Computed values

Cl-Si(O)(O)-Si-OH dimer (applied strain: +0.5%) / Quantum ESPRESSO (PBE, equivalent core) / Si 2p core-level shift of the left atom 2.69 eV / 2p core-level shift (CLS) of the right-hand silicon atom 1.08 eV
sulfur-bridged dimer H3C–Si(O)(O)–S–Si–OH at a strain of +0.5% / VASP (PBE, half hole) / Si 2p core-level shift of the left atom 3.14 eV / 2p core-level shift (CLS) of the right-hand silicon atom 1.39 eV